{"compound": "NaAlTe2", "space_group": "I4/mcm", "method": "PBE", "theoretical density [g/cm^3]": 4.27, "E_compound − E_competing phases [meV per atom]": 11, "E_coh [eV atom⁻¹]": 3.01}
{"compound": "BC2N", "space_group": "Amm2", "method": "r2SCAN+rVV10", "calculated Kane parameter E_p for the transition across the lowest direct bandgap [eV]": 3.76}